Computed values

InGaPSb [P3m1] by DFT (PBE) => length of lattice vector a 4.273 angstrom, c 7.168 angstrom, ρ 4.941 g/cm³, mean NN distance 2.594 angstrom, min. internuclear distance 2.550 angstrom
SnO, 2D form by DFT-LDA => length of lattice vector a 3.319 angstrom, cell length b 3.623 angstrom, z_max − z_min of the atomic positions 2.678 angstrom
Co₂AlO₄ [Imma] by DFT (PBE) => length of lattice vector a 5.736 angstrom, cell length b 5.756 angstrom, c 8.133 angstrom
Sn2GeSi [P3m1] by r2SCAN meta-GGA => length of lattice vector a 4.262 angstrom, c 14.21 angstrom
CaAgGaSb2 [P3m1] by DFT (PBEsol) => length of lattice vector a 4.520 angstrom, c 7.363 angstrom, ρ 5.878 g/cm³, mean NN distance 2.796 angstrom, min. internuclear distance 2.679 angstrom
NbSi₃C₄ [P3m1], Ga incorporated on the Si sublattice (site 2 of 3), 1 out of 12 by r2SCAN meta-GGA => length of lattice vector a 3.154 angstrom, c 10.62 angstrom, average distance from the dopant site to its 4 nearest neighbors 2.018 angstrom, relative change in volume per atom 1.319 %
Pb2Bi2Te5 [P-3m1], Ga substituting for Pb, 25% Ga by r²SCAN+rVV10 => length of lattice vector a 4.384 angstrom, c 18.43 angstrom, average distance from the dopant site to its 3 nearest neighbors 2.788 angstrom, relative change in volume per atom -3.202 %
Mn₃AlC [Pm3̄m] by DFT (PBE) => length of lattice vector a 3.807 angstrom, ρ 6.131 g/cm³, mean NN distance 2.061 angstrom, Al–neighbour distance averaged over the 12 closest atoms 2.692 angstrom; vs experiment: a = 3.856 Å (cubic antiperovskite)
WMo2, (001) film, about 13 Å thick ({110} on the underlying cubic axes) by DFT (PBEsol) => length of lattice vector a 3.138 angstrom, cell length b 4.439 angstrom, mean NN distance 2.669 angstrom, z_max − z_min of the atomic positions 10.94 angstrom
MoGeSi [Pmn2₁] by DFT-LDA => length of lattice vector a 3.361 angstrom, cell length b 6.153 angstrom, c 8.416 angstrom
TaNbWC₃ [I4mm] by DFT-LDA => length of lattice vector a 3.097 angstrom, c 13.11 angstrom, ρ 13.04 g/cm³, mean NN distance 2.167 angstrom, min. internuclear distance 2.144 angstrom
GaAl₅As₆ [Pmm2], Se incorporated on the As sublattice (site 3 of 4), Se doping level: 4.17% by DFT (PBE) => length of lattice vector a 4.057 angstrom, cell length b 12.22 angstrom, c 5.732 angstrom, average distance from the dopant site to its 4 nearest neighbors 2.589 angstrom, relative change in volume per atom 0.469 %
Se [P3₁21], substitutional As impurity, (0001)-oriented, in-plane biaxial strain of +3%, 1 of 27 sites doped by PBE+D3(BJ) => length of lattice vector a 4.183 angstrom, c 4.999 angstrom, average distance from the dopant site to its 2 nearest neighbors 2.463 angstrom, relative change in volume per atom -0.994 %
LuAgSe₂ [P2₁2₁2₁] by r2SCAN meta-GGA => length of lattice vector a 4.147 angstrom, cell length b 6.806 angstrom, c 13.58 angstrom, ρ 7.640 g/cm³, mean NN distance 2.734 angstrom, min. internuclear distance 2.706 angstrom; vs experiment: density 7.64 g/cm³ (orthorhombic, AgErSe2 type, X-ray density)
rock-salt PbTe [Fm3̄m], Sb incorporated on the Pb sublattice, Sb doping level: 25% by DFT (PBEsol) => length of lattice vector a 6.385 angstrom, average distance from the dopant site to its 6 nearest neighbors 3.193 angstrom, relative change in volume per atom -2.361 %
Pb₂SSe [R3̄m], P incorporated on the Se sublattice, 1 out of 7 by DFT (PBE) => length of lattice vector a 4.299 angstrom, c 21.04 angstrom, average distance from the dopant site to its 6 nearest neighbors 2.927 angstrom, relative change in volume per atom -1.791 %
MgZnSSe [R3m] by r2SCAN meta-GGA => length of lattice vector a 3.990 angstrom, c 19.73 angstrom, ρ 3.675 g/cm³, mean NN distance 2.428 angstrom, min. internuclear distance 2.409 angstrom
Ga₂PAs [P3m1] by DFT (PBE) => length of lattice vector a 3.964 angstrom, c 6.535 angstrom
SiSn [Imm2] by DFT (PBEsol) => length of lattice vector a 4.196 angstrom, cell length b 4.246 angstrom, c 18.00 angstrom, ρ 4.560 g/cm³, mean NN distance 2.537 angstrom, smallest separation between two non-hydrogen atoms 2.437 angstrom
InGa3B2P6 [P3m1], Ge substituting for Ga (site 2 of 3), 1 in 9 by DFT (PBEsol) => length of lattice vector a 3.648 angstrom, c 18.67 angstrom, average distance from the dopant site to its 4 nearest neighbors 2.336 angstrom, relative change in volume per atom 0.312 %
BPS₄ [I4̄] by r2SCAN meta-GGA => length of lattice vector a 5.338 angstrom, c 8.026 angstrom
gamma-GaSe [R3m] by r²SCAN+D3(BJ) => length of lattice vector a 3.754 angstrom, c 24.09 angstrom, ρ 5.038 g/cm³, mean NN distance 2.443 angstrom, mean layer spacing 8.030 angstrom; vs experiment: a = 3.755, c = 23.91 Å (γ (3R)); GaSe (hexagonal, layered): density 5.03 g/cm³
Li₃CoN₂ [C2/c] by DFT (PBE) => length of lattice vector a 6.693 angstrom, cell length b 9.475 angstrom, c 4.676 angstrom
FeB-type LaSi, In incorporated on the Si sublattice, In doping level: 12.5% by DFT-LDA => length of lattice vector a 8.349 angstrom, cell length b 4.004 angstrom, c 5.992 angstrom, average distance from the dopant site to its 2 nearest neighbors 2.660 angstrom, relative change in volume per atom 3.085 %